formula & system & method & remark & number of the slab's bonds left broken \\
\hline
bare W(100) & one impact of a neutral 8 eV He atom, incident along the normal, on a line that passes 1.45 Å from W at the top and 1.35 Å from W 1.5 Å below the top, slab at 0 K & r²SCAN molecular dynamics & not checked against measurements; one trajectory, not a mean & 0.00 \\